{"compound": "tetragonal ZnMgSe2", "space_group": "P-4m2", "system": "lanthanum on the zinc site (La_Zn), alloy with ordered site occupancies", "method": "r²SCAN+rVV10", "Bader charge on La for defect charge state q = +1 [e]": 1.85}